Simulation summary

Task: estimate the r2SCAN + SOC result for n-type conduction in rhombohedral ordered Ba$_{0.5}$Ca$_{0.5}$Te in R$\bar{3}$m.
Answer: thermopower at 900 K for a doping level of 1e+18 cm⁻³ -633 uV/K, thermopower at 900 K for a doping level of 1e+19 cm⁻³ -435 uV/K, thermopower at 900 K for a doping level of 1e+20 cm⁻³ -242 uV/K and thermopower at 900 K for a doping level of 1e+21 cm⁻³ -87 uV/K

Task: estimate the r2SCAN + SOC result for p-type carriers in beta-GeSe$_2$ in P2$_1$/c.
Answer: thermopower at 900 K for a doping level of 1e+18 cm⁻³ 707 uV/K, thermopower at 900 K for a doping level of 1e+19 cm⁻³ 508 uV/K, thermopower at 900 K for a doping level of 1e+20 cm⁻³ 310 uV/K and thermopower at 900 K for a doping level of 1e+21 cm⁻³ 114 uV/K

Task: estimate the HSE06 + SOC result for p-type carriers in monoclinic Ca3 Mo1 O6 in P2$_1$/c (remark: The holes are so heavy that they may hop rather than move in bands, which the calculation assumes).
Answer: thermopower at 900 K for a doping level of 1e+18 cm⁻³ 860 uV/K, thermopower at 900 K for a doping level of 1e+19 cm⁻³ 662 uV/K, thermopower at 900 K for a doping level of 1e+20 cm⁻³ 464 uV/K and thermopower at 900 K for a doping level of 1e+21 cm⁻³ 264 uV/K

Q: What does r2SCAN + SOC give for p-type carriers in hexagonal ordered InSe$_{0.75}$S$_{0.25}$ in P6$_3$mc (remark: The undoped crystal's own electrons and holes change the coefficient by 10 μV/K or more up to 10¹⁸ per cm³ at 900 K, and the second set's often at heavier doping and lower temperature too. Those values hang on the gap, and on giving electrons and holes the same relaxation time. r2SCAN usually makes a gap too narrow. HSE06 gives these bands a gap of 1.25 eV)?
A: The thermopower at 900 K for a doping level of 1e+18 cm⁻³ is 565 uV/K, the thermopower at 900 K for a doping level of 1e+19 cm⁻³ is 387 uV/K, the thermopower at 900 K for a doping level of 1e+20 cm⁻³ is 193 uV/K and the thermopower at 900 K for a doping level of 1e+21 cm⁻³ is 48 uV/K.